[r²SCAN+rVV10, from the Fermi surface] Nb2B3Cl in Cmcm: mean intraband plasma frequency = 4.20 eV
[r²SCAN, from the Fermi surface] In2Pd4S in P4/mmm: mean intraband plasma frequency = 3.92 eV
[r²SCAN, from the Fermi surface] FeH2Nb2 in I4/mmm: mean intraband plasma frequency = 3.56 eV
[r²SCAN+rVV10, from the Fermi surface] BCl2Zr2 in P-3m1: mean intraband plasma frequency = 3.80 eV
[r²SCAN, from the Fermi surface] SSeTa in P3m1: mean intraband plasma frequency = 4.63 eV
[r²SCAN, from the Fermi surface] Ta2NbSe2 in I4/mmm: mean intraband plasma frequency = 4.43 eV
[r²SCAN+rVV10, from the Fermi surface] molybdenum sesquisulfide (Mo2S3) in P21/m: mean intraband plasma frequency = 2.85 eV
[r²SCAN+rVV10, from the Fermi surface] CaSc3Zn8 in Pmmm: mean intraband plasma frequency = 4.51 eV
[r²SCAN, from the Fermi surface] Cu4Ga3Ta6 in Pnma: mean intraband plasma frequency = 1.59 eV
[r²SCAN, from the Fermi surface] NiPSc in Pnma: mean intraband plasma frequency = 0.73 eV
[r²SCAN+rVV10, from the Fermi surface] Tl-1212 CaCu2O7Sr2Tl: mean intraband plasma frequency = 2.53 eV
[r²SCAN, from the Fermi surface] CaCu2O3 in Pmmn: mean intraband plasma frequency = 3.87 eV
[r²SCAN, from the Fermi surface] Ba3H2Ni4P4 in I4/mmm: mean intraband plasma frequency = 4.00 eV
[r²SCAN+rVV10, from the Fermi surface] Ba3Hg10In in Immm: mean intraband plasma frequency = 2.98 eV
[r²SCAN, from the Fermi surface] Ga2RuSn in P42/mnm: mean intraband plasma frequency = 0.97 eV
[r²SCAN, from the Fermi surface] H4HfLi2 in R-3m: mean intraband plasma frequency = 3.76 eV